{"formula": "SnZn4Se5", "sg": "Imm2", "xc": "MACE-MPA-0 (machine-learned potential)", "remark": "without LO-TO splitting", "highest Γ-point phonon frequency [1/cm]": 208}
{"formula": "Mg₄Cu₃In", "sg": "P4/mmm", "xc": "r2SCAN", "mass per unit volume [g cm⁻³]": 4.952, "nearest-neighbor distance averaged over all atoms [Å]": 2.758, "a [Å]": 4.443, "c-axis lattice parameter [Å]": 6.839, "avg. 1NN shell distance (Cu site) [Å]": 2.866}